## NbAuAl (I4mm)
WC results
computed energy gap: 0.00 eV

## GaBP2 (P-4m2), +1.6% uniaxial deformation along [100]
HSEsol results
computed energy gap: 1.13 eV